Mo₂NbTa₂S₁₀ in Cm, 2D slab, number of layers: 1 by BEEF-vdW (remark: doubtful: it includes the strain energy of another functional's geometry) → formation energy from the elements -1.0 eV per atom
CuPd₂Sc₃ in P-3m1 by PBEsol → formation energy from the elements -0.7 eV per atom
Ga₂Zn₃MgAu₂Ca₂ in C2 by PET-MAD-S 1.6 (machine-learned potential) → formation energy from the elements -0.5 eV per atom
Ag8Cu in C2/m by r2SCAN → formation energy from the elements 0.0 eV per atom
In₂Sc₄YN₇ in C2/m by N12 → formation energy from the elements -1.1 eV per atom
Cr₂TiTeS₅ in Cm by rVV10 → formation energy from the elements -0.9 eV per atom
TiMo4S8Se2 in Cm by HSE06+D3(BJ) (remark: doubtful: it includes the strain energy of another functional's geometry) → formation energy from the elements -1.0 eV per atom
Fr8Pd4Sb3As in Imm2 by r2SCAN → formation energy from the elements -0.4 eV per atom
AgNa₄Cl₅ in R-3m by BLYP (remark: doubtful: it includes the strain energy of another functional's geometry) → formation energy from the elements -1.7 eV per atom
In₂Zn₂S₅ in R3m by PET-OMAD-S+D3(BJ) (machine-learned potential) → formation energy from the elements -0.7 eV per atom
Cu₂NiSc₃ in Cmmm by LDA (remark: doubtful: it includes the strain energy of another functional's geometry) → formation energy from the elements -0.3 eV per atom
Au₃Ba₂Ge in Pmm2 by r2SCAN+SOC (remark: doubtful: it includes the strain energy of another functional's geometry) → formation energy from the elements -0.7 eV per atom
Sn₇MgO₈ in Amm2 by HSE06+D3(BJ) (remark: doubtful: it includes the strain energy of another functional's geometry) → formation energy from the elements -1.4 eV per atom
CdBe2Se3 in Cc by r2SCAN → formation energy from the elements -0.8 eV per atom
Sr2Sc2Ag2TeSe5 in Cm by r2SCAN → formation energy from the elements -1.6 eV per atom
MnSbTe in P3m1 by LDA (remark: doubtful: it includes the strain energy of another functional's geometry) → formation energy from the elements 0.1 eV per atom
AgCuIn2S4 in I-42m by PET-OMat-S (machine-learned potential) → formation energy from the elements -0.5 eV per atom
Pb4Sn2Mg2Te7S in P1 by PBEsol → formation energy from the elements -0.5 eV per atom
CaGa2SiN4 in I-42m by PBEsol → formation energy from the elements -0.9 eV per atom
Sn2HgSe3 in C2/c by HSE06 (remark: doubtful: it includes the strain energy of another functional's geometry) → formation energy from the elements -0.3 eV per atom
Ta₂BaSe₅S in Cm by PBEsol → formation energy from the elements -0.9 eV per atom
AuHf₄S₈ in F-43m by r2SCAN (remark: doubtful: it includes the strain energy of another functional's geometry) → formation energy from the elements -1.6 eV per atom
PtNi3 in R-3m by r2SCAN → formation energy from the elements 0.0 eV per atom
V₃AsN in Cmcm by vdW-DF3-opt1 (remark: doubtful: it includes the strain energy of another functional's geometry) → formation energy from the elements -0.9 eV per atom